r²SCAN+rVV10 run on Ca2Fe2Ge2N (C2/m), O_N, on 1 of 4 sublattice sites (remark: doubtful: it includes the strain energy of another functional's geometry) finished: ΔE_sub = -3.48 eV
PET-MAD-S 1.6 (machine-learned potential) run on Au2ZnAt4 (P-42m), Hg_Zn, on 1 of 4 sublattice sites (remark: doubtful: it relaxed to a cell whose proportions differ from the given one's by over 8%) finished: ΔE_sub = 0.75 eV
HSE06 hybrid DFT run on Sr2PdCu4Sb3 (C222), Bi_Sb (4-fold site), on 1 of 9 sublattice sites finished: ΔE_sub = 0.48 eV
MS0 run on Cs5Hg19 (I4/m), Au_Hg (4-fold site), on 1 of 19 sublattice sites (remark: doubtful: it includes the strain energy of another functional's geometry) finished: ΔE_sub = 0.14 eV
MACE-MPA-0 (machine-learned potential) run on Ag2Al2STe3 (C2), P_S, on 1 of 6 sublattice sites finished: ΔE_sub = 1.16 eV
HSE06 hybrid DFT run on Y2BiO2 (I4/mmm), Hf_Y, on 1 of 10 sublattice sites (remark: doubtful: it includes the strain energy of another functional's geometry) finished: ΔE_sub = 1.14 eV
MS1 run on Sn3Ge8Si (P3m1), Ga substituting for Si, 1 in 4 (remark: doubtful: it includes the strain energy of another functional's geometry) finished: ΔE_sub = -0.36 eV
GAM run on Ta4CuGa (P4/mcc), Nb_Ta, on 1 of 16 sublattice sites finished: ΔE_sub = 0.03 eV
SCAN run on GaB2P2Sb (P3m1), Si substituting for P (next to 3 B and 1 Ga), 1 in 8 (remark: doubtful: it includes the strain energy of another functional's geometry) finished: ΔE_sub = 0.28 eV
PET-MAD-S 1.6 (machine-learned potential) run on Au8Sn (I4/mmm), Bi_Sn, on 1 of 8 sublattice sites finished: ΔE_sub = 0.46 eV
r²SCAN+rVV10 run on FrRbCu2Te2 (Cm), Mn_Cu (site 1 of 2), on 1 of 12 sublattice sites (remark: doubtful: it includes the strain energy of another functional's geometry) finished: ΔE_sub = 0.60 eV
TM run on Nb5Ge2Sb (Fmmm), Cd_Sb, on 1 of 4 sublattice sites (remark: doubtful: it includes the strain energy of another functional's geometry) finished: ΔE_sub = 1.56 eV
r2SCAN meta-GGA run on zincblende HgSe (F-43m), Cu_Hg, on 1 of 16 sublattice sites finished: ΔE_sub = 0.31 eV
DFT (PBEsol) run on La3GeS2 (P-3m1), Si_Ge, on 1 of 4 sublattice sites finished: ΔE_sub = 0.41 eV
r²SCAN+SOC run on SrPtPd2As (C2/m), Ba_Sr, on 1 of 6 sublattice sites (remark: doubtful: it includes the strain energy of another functional's geometry) finished: ΔE_sub = 0.23 eV
r2SCAN meta-GGA run on PdAl2 (Fm-3m), Sc_Al, on 1 of 16 sublattice sites finished: ΔE_sub = 0.04 eV
DFT (PBEsol) run on MgAg2GeS4 (I-4), Pb substituting for Ge, 1 in 5 finished: ΔE_sub = 1.10 eV
HSE06 hybrid DFT run on B8 AlAs, O_As, on 1 of 18 sublattice sites finished: ΔE_sub = -2.77 eV
MACE-MPA-0 (machine-learned potential) run on HfGeO4 (I41/a), Br_O, on 1 of 16 sublattice sites finished: ΔE_sub = 5.54 eV
r²SCAN+rVV10 run on CdI2-type SiS2, Pb_Si, on 1 of 9 sublattice sites finished: ΔE_sub = 2.83 eV
HSE06 hybrid DFT run on NbNi7 (P-6m2), Cu substituting for Ni (site 3 of 3), 1 in 21 finished: ΔE_sub = 0.08 eV
DFT (PBEsol) run on Ca2CdBi2 (Cmc21), Zn_Cd, on 1 of 6 sublattice sites finished: ΔE_sub = 0.13 eV
MACE-MPA-0 (machine-learned potential) run on Cd5ZnS5Se (R3), Br_S (site 3 of 3), on 1 of 10 sublattice sites finished: ΔE_sub = 0.23 eV
SCAN+rVV10 run on Ba3MnSb2O9 (P-3m1), Sn_Sb, on 1 of 4 sublattice sites (remark: doubtful: it includes the strain energy of another functional's geometry) finished: ΔE_sub = -0.66 eV
r2SCAN meta-GGA run on Fe5Si3 (P63/mcm), Mo substituting for Fe (15-fold site), 1 in 20 (remark: doubtful: the cells may differ in a second way, such as a distortion that only some of them made, so their differences needn't come from the stated change) finished: ΔE_sub = -0.18 eV
r2SCAN meta-GGA run on Nb5AlSn2 (C2/c), Zr_Nb (15-fold site), on 1 of 20 sublattice sites finished: ΔE_sub = -0.45 eV
r2SCAN meta-GGA run on La3Y2Sn3 (P63/mcm), Cd_Sn, on 1 of 12 sublattice sites finished: ΔE_sub = 1.76 eV
DFT (PBEsol) run on Ta2TiSiC4 (P3m1), W_Ta (site 1 of 2), on 1 of 8 sublattice sites finished: ΔE_sub = 1.07 eV
r²SCAN+D3(BJ)+SOC run on SrPt2CuGa (I-4m2), Pd_Cu, on 1 of 5 sublattice sites (remark: doubtful: it includes the strain energy of another functional's geometry) finished: ΔE_sub = -0.02 eV
DFT (PBEsol) run on Ba2LaRhO6 (Fm-3m), Cl_O, on 1 of 18 sublattice sites finished: ΔE_sub = 0.94 eV
r2SCAN meta-GGA run on ilmenite-type MgSiO3, Cd_Si, on 1 of 8 sublattice sites finished: ΔE_sub = 9.56 eV
DFT (PBEsol) run on NbVGe2Sb2 (P4mm), Ti substituting for Nb, 1 in 4 finished: ΔE_sub = -0.38 eV